Computed values

Formula; Space group; Case; Functional; Phonon cutoff frequency [THz]; Direction-averaged v_ST [km/s]; Speed of sound of the fast TA branch averaged over all directions [km/s]; Directionally averaged longitudinal sound velocity [km/s]
zinc blende ZnTe; -; -; HSE06 (partly with r2SCAN force constants); 6.08; 2.02; 2.36; 3.86
zinc blende InP; F-43m; -; HSE06 (partly with r2SCAN force constants); 10.6; 2.65; 3.07; 5.09
alpha-Ga2O3; R-3c; -; HSE06 (partly with r2SCAN force constants); 21.4; 3.79; 4.28; 7.71
zinc blende Ge0.5Si0.5; F-43m; ordered model; HSE06 (partly with r2SCAN force constants); 12.8; 3.70; 4.13; 6.65
C; Fd-3m; -; HSE06 (partly with r2SCAN force constants); 41.5; 12.1; 12.8; 18.6